Calculated properties

crystal & symmetry & system & method & WF [eV] \\
\hline
TiSi (titanium silicide) & Fm$\bar{3}$m, cubic & (110) face, t$_{film}$ = 9.0 Å & DFT-r2SCAN & 4.59 \\